bare monoclinic HfO2(-111), surface Hf atom (bonded to 6 O, and to F of the adsorbate; 1.1 Å below the adsorbate-free surface's top heavy atom) beside intact adsorbed CHF3, coverage 0.76 per nm² / r²SCAN on r²SCAN+rVV10 geometries / Bader atomic charge q(Hf) in the electronic ground state 2.64 e / Bader charge on Hf in the core-hole state, including the charge of the hole 2.78 e
cubic Y2O3 (Ia-3), Al on Y's site next to Hf on Y's site, charge -1, on the Y site with 6 O at 2.25 to 2.33 Å and the Y site with 6 O at 2.28 Å, atom: Hf with 6 O at 1.97 to 2.21 Å, part of the defect / r²SCAN / ground-state q$_{Bader}$(Hf) 2.59 e
Hf atom dissolved interstitially in amorphous Ni$_{55}$W$_{45}$, inserted into the largest voids, then relaxed, average over sites / r²SCAN (remark: a learned potential made the glass) / net Bader charge on Hf at the saddle point of the lowest-barrier jump 1.46 e / Bader volume of Hf at the saddle point of the lowest-barrier hop 13.0 Å^3 / local magnetic moment of Hf at the transition state of the lowest-barrier jump 0 Bohr magnetons / nearest-neighbour distance of Hf at the saddle point of the lowest-barrier hop 2.47 angstrom
Hf on Ta's site in amorphous Cu50Ta50, mean over sites / r²SCAN (remark: a learned potential made the glass) / net Bader charge of Hf 1.24 e / Bader atomic volume of Hf 14.5 Å^3 / magnetic moment of the hafnium atom, m(Hf) 0 Bohr magnetons / d$_{min}$(Hf–X), X = any neighbouring atom 2.58 angstrom
one Hf atom on suspended single-layer 1H-MoTe$_2$ containing one Mo vacancy, as adsorbed / r²SCAN+rVV10 / net Bader charge of Hf 1.66 e / shortest Hf-Te distance 2.82 angstrom
NH$_2$- and NH-covered beta-phase Si$_3$N$_4$(0001) (6.0 and 6.0 per nm², respectively), Hf atom (in Cl5H5HfN3Si2; bonded to 3 N, and to 4 N of the surface) of the adsorbed product of the step Hf-N-H* + Si2Cl6 → Hf-N-Si(SiCl3)Cl2* + HCl (earlier: HfCl4 binds at N-H and loses Cl as HCl, then NH3 replaces the grafted group's Cl with NH2, releasing HCl (three times); SiCl3 = trichlorosilyl), adsorbed at a surface density of 0.67 × 10¹⁴ per cm² / r²SCAN on r²SCAN+rVV10 geometries (remark: the product may have lower forms) / Bader atomic charge q(Hf) in the electronic ground state 2.49 e / Bader charge on Hf in the core-hole state, including the charge of the hole 2.52 e / adsorbate's uptake of Bader electrons in response to core ionisation (overstates the charge transfer) 0.49